First-principles data

Formula; Space group; Functional; Remark; Mixing energy relative to SrSe2 and CaSe2 in the C2/c structure [meV atom⁻¹]
SrCaSe4; C2; HSE06; -; 2.259
ordered Sr0.25Ca0.75Se2; #3; SCAN; doubtful: it includes the strain energy of another functional's geometry; 4.127